Simulation summary

- A15 trivanadium silicide, (100) face: PET-MAD, on structures that it relaxed and DFT didn't (remark: on (100), next to V) energy barrier for CH₄(ads) dissociation from a machine learning force field (MLFF), with structures optimised by the same model 0.35 eV, MLIP transition-state energy for CH₄ dissociation on MLIP-relaxed structures -0.13 eV, co-adsorption energy of neighbouring CH₄ fragments from a machine-learning interatomic potential at its own optimised geometries -1.04 eV